With PBE, we obtain for a neutral S vacancy in a sheet of GaS (36-atom cell, Ga-rich) a defect formation enthalpy ΔHf of 1.42 eV. With r2SCAN, we obtain for the neutral Zn self-interstitial (Zn_i) in Hf3ZnN (Cmcm) (30-atom supercell, referenced to the pure elements) a defect formation enthalpy ΔHf of 3.08 eV. With SevenNet-0 (machine-learned potential), we obtain for a neutral Mg vacancy in MgZnO2 (R-3m) (32-atom cell, from the pure elements) a defect formation enthalpy ΔHf of 7.00 eV. Calculations on the neutral Te vacancy (V_Te) (site 1 of 3) in Cd2Zn4S3Te3 (Cm) (36-atom supercell, referenced to the pure elements) with r2SCAN yield a defect formation enthalpy ΔHf of 2.77 eV.